1. (010)-oriented Cd3SiAs3 surface [P2/c]: r²SCAN+rVV10 work function Φ 4.36 eV
2. (111)-oriented intermetallic PdAgAu2 surface [P4/mmm]: r2SCAN work function Φ 4.94 eV
3. ZrNb3O6 [P6322], (10-10) surface: r2SCAN work function Φ 3.22 eV
4. (103)-oriented intermetallic NbW3 surface [Immm]: r2SCAN work function Φ 3.94 eV
5. InSb2 [P-3m1], (01-11) surface: r2SCAN work function Φ 4.19 eV
6. (111)-oriented intermetallic Pd4Ag3Hg surface [Pmmm]: r2SCAN work function Φ 4.66 eV
7. LiAuZn2 [Fm-3m], (311) surface: r2SCAN work function Φ 3.91 eV
8. (11-20)-oriented C40 NbSi2 surface [P6222]: PBEsol work function Φ 4.29 eV; vs experiment: NbSi2 (P6222): work function 4.18 eV (298 K)
9. vanadium oxide (V6O13) [Fmmm], (001) facet: r2SCAN work function Φ 5.26 eV
10. lithium strontium germanide (Li2Sr3Ge3) [Cmcm], (112) facet: r²SCAN+rVV10 work function Φ 2.41 eV
11. C15 Laves phase BaPd2 [Fd-3m], (311) surface: r²SCAN+rVV10 work function Φ 2.92 eV
12. (001)-oriented intermetallic Ca3Rh surface [C2/m]: r²SCAN+rVV10 work function Φ 2.75 eV